DFT results

* S diffusion along the coincidence interface of Cu(111) with N-terminated wurtzite AlN(000-1), coincidence-site match of 13:9 surface cells, θ = 13.9°, AlN strain -2.2%, -2.2%: PBEsol (remark: the same calculation in r2SCAN missed its lab check; an idealized interface; the cell's two interfaces act on each other across the thin layer) energy of S in the substitutional position above its ground-state configuration there 0.10 eV, ΔE(S_Cu–V_Cu) vs. the lowest-energy S configuration there 0.35 eV, excess energy of interstitial or interstitialcy S over the most favorable S state there 0.00 eV
* S diffusion along the coincidence interface of Cu(111) with Ta-terminated trigonal Ta2N(0001), coincidence-site match of 13:9 surface cells, θ = 13.9°, Ta2N strain -1.2%, -1.2%: RPBE (remark: the same calculation in r2SCAN missed its lab check; an idealized interface) energy of S in the substitutional position above its ground-state configuration there 0.03 eV, ΔE(S_Cu–V_Cu) vs. the lowest-energy S configuration there 0.00 eV
* S diffusion along the coincidence interface of Rh(111) with TiN(001), coincidence-site match of 16:11 surface cells, θ = 4.3°, TiN strain 2.4%, -0.8%: PBEsol (remark: the same calculation in r2SCAN missed its lab check; an idealized interface) energy of S in the substitutional position above its ground-state configuration there 0.00 eV, ΔE(S_Rh–V_Rh) vs. the lowest-energy S configuration there 0.35 eV, excess energy of interstitial or interstitialcy S over the most favorable S state there 0.87 eV
* S diffusion along the coincidence interface of Cu(111) with bcc Ta(110), heterointerface cell of 14:10 surface cells at 10.2°, Ta lattice strained to fit by 3.1% and -2.7%: PBEsol (remark: the same calculation in r2SCAN missed its lab check; an idealized interface) energy of S in the substitutional position above its ground-state configuration there 0.31 eV, ΔE(S_Cu–V_Cu) vs. the lowest-energy S configuration there 0.37 eV, excess energy of interstitial or interstitialcy S over the most favorable S state there 0.00 eV